Simulation summary

We ran PBE0@PBE on an atomically thin sheet of WSe2 and found that its computed smallest direct gap is 2.648 eV.